First-principles data

At the transition-state theory on optB88-vdW//r2SCAN+rVV10 (no better than guessing on published processes) level, the initial uptake of tricarbonyl(2,3-dimethylbutadiene)ruthenium after the inhibitor butanethiol (100 Pa; a full layer wherever it stays) on bare Cu(111) vs. methylated a-SiO2 as a SiOCH model (2.8 nm⁻² Si-CH3, 1.4 nm⁻² OH) (precursor partial pressure 10 Pa) (remark: r2SCAN+rVV10 missed its lab check on sticking probabilities; first steps on ideal surfaces, not a film's selectivity; one patch of a glass that a learned potential made; the slab may have a lower form; this approach missed its lab check on selectivity; uptake on Cu(111) is rough; uptake on SiOCH may be too low) shows a log10[uptake rate on Cu(111) / uptake rate on SiOCH] at 150 °C of -43.6.